DFT results

SiH<sub>2</sub>I<sub>2</sub>(a) → SiH<sub>2</sub>I(a) + I(a) on Si-terminated TaSi<sub>2</sub>(10-12) predosed to a coverage of 7.9 Br atoms/nm², surface cell area 1.53 nm² | RPBE//rev-vdW-DF2 (remark: the surface itself rearranges; an adsorbed state may be short-lived; it may split as it lands; the layer has a lower arrangement that the search missed; the layer rearranges into a higher form than its reference, and a lower one may exist; may include a further rebuilding of the surface; only an estimate, as no saddle converged; the reactant is unbound in this method, so this means little) | E<sub>a</sub> from the adsorbed reactant 3.77 eV
α-cristobalite SiO<sub>2</sub>(101) slab bearing 4.9 single silanols (≡Si-OH) per square nanometer of surface, gain peak (mostly the rock of CH3 bonded to C) in the infrared difference spectrum (after less before, reacting groups only, field normal to the surface, 20 cm-1 line width) of the step O-H* + Hf(NEt2)4 → O-Hf(NEt2)3* + HNEt2, cell area 1.6 nm² | r2SCAN+rVV10 (remark: such values missed their lab check in r2SCAN+rVV10; the product may have lower forms) | vibrational frequency in the harmonic approximation 1102 1/cm
Al,V-codoped polar orthorhombic ZrO<sub>2</sub> (Pca2₁) with 3.12% Al and 3.12% V on the cation sites, fully relaxed, single Zr<sub>30</sub>AlVO<sub>64</sub> SQS | HSE | tr(ε^S)/3 (static, relative) 28.3 | static dielectric constant along the long a axis at fixed strain 22.2 | static relative permittivity ε<sub>r</sub> along the b axis at constant strain 31.0 | κ along the polar axis c (static, fixed strain) 31.8
cubic MgZn<sub>3</sub>Se<sub>4</sub> (space group P-43m, cubic), Ta dopant on a Mg site (Ta<sub>Mg</sub>), alloy with an ordered atomic arrangement | DD-RSH-CAM | zero-phonon line energy E<sub>ZPL</sub> for capture of an electron by the defect with charge +2 2.07 eV | Franck–Condon shift for electron capture at charge +2 0.32 eV | avg. phonon energy (e⁻ capture at q = +2) 24 meV | HR factor S, lower limit (e⁻ capture, charge state +2) 13.0 | classical electron capture barrier for charge state +2 2.44 eV | luminescence peak if a centre of charge +2 captures an electron radiatively 1.76 eV
aqueous oxidation of the Si-H bond of SiH-H on an edge of a ten-atom cage cut from silicon and capped with H, as on a (100) face (a cluster model of silicon) by ClO⁻, 3 additional explicit water molecules, 1 M etchant, stepwise oxidation | ωB97M-V/SMD//B3LYP-D4 (remark: this method missed its lab check; in ωB97M-V/SMD it lies below a neighboring minimum, so is no barrier from that side) | ΔG of TS1 for Si-O bond formation at 25 °C with respect to the separate reactants 45.8 kJ/mol
I loss from adsorbed cyclo[C(CH<sub>3</sub>)(SiI<sub>2</sub>)CHCHCHCH] to give adsorbed cyclo[C(CH<sub>3</sub>)(SiI)CHCHCHCH] and adsorbed I on Sc/Si-terminated ScSi(010) (axes ordered c < a < b) | harmonic transition-state theory on optB88-vdW//rev-vdW-DF2 (remark: the same calculation in rev-vdW-DF2 missed its lab check on barriers; further bonds break past the saddle) | common logarithm of the rate constant of the back reaction in s⁻¹ per site, at 300 °C and unit coverages 6.1
β-Ga2O3 (space group C2/m), interstitial N, neutral, 1 unpaired electron, averaged over directions | PBEsol (partly with r2SCAN force constants) + T-matrix and Boltzmann transport (remark: the same calculation in r2SCAN missed its lab check; leaves out scattering by the defect's spin or reorientation) | defect concentration giving Δκ<sub>L</sub>/κ<sub>L</sub>,0 = −10% at 300 K 8.9e+19 cm⁻³
O-transfer step from adsorbed CC(O)CO to the Ir(100) surface, CC(O)CO* → CC(C)O* + O* | r2SCAN+rVV10//rev-vdW-DF2 (remark: not checked against measurements) | reaction energy at infinite separation of the adsorbed species 0.26 eV
substitutional P at the Si dangling-bond site (three N neighbours) near the interface between Si<sub>3</sub>N<sub>4</sub> and the polar faces of GaN, 5.1 Å into amorphous Si<sub>3</sub>N<sub>4</sub> from interface 2 (N face, (000-1), of GaN) | HSE (remark: one site in one model; a metastable level; the glass itself may hold the carrier; this method missed its lab check) | thermodynamic charge-state transition energy (+1/0) from the valence band top of GaN 0.92 eV
trigonal Ta<sub>2</sub>N (space group P-31m, trigonal), Rh impurity, chemical potentials bounded by the elemental phases or spontaneous vacancy formation, competing compounds not considered | r²SCAN (remark: this method missed its lab check) | Ta-rich equilibrium activation enthalpy of diffusion via V_Ta, with its most stable site as the zero of energy 5.37 eV | equilibrium activation energy Q for diffusion via Ta vacancies in the N-rich limit, measured from its lowest-energy site 3.83 eV
the reaction H2* → 2 H* on Al/Ir-terminated IrAl(110) precovered with 8.8 Cl per nm², 1.02 nm² cell | harmonic transition-state theory on r2SCAN+rVV10//rev-vdW-DF2 (remark: the same calculation in rev-vdW-DF2 missed its lab check on clean surfaces' barriers; the surface itself rearranges; the barrier may be too low, as DFT didn't follow the whole path) | common logarithm of the rate constant of the back reaction in s⁻¹ per site, at 300 °C and unit coverages -3.4
hexagonal ZrB<sub>2</sub> (space group P6/mmm, hexagonal), Rh dopant on a Zr site (Rh<sub>Zr</sub>) | optB86b-vdW on r2SCAN geometries (remark: not checked against measurements; may not be converged with the cell's size) | solution energy of Rh relative to bulk Rh and bulk Zr 4.71 eV